1. tetragonal Co2Pd2Pt [I4/mmm], transition: Curie: r²SCAN disordered spins mean-field TC from the disordered local moment (DLM) state 1012 K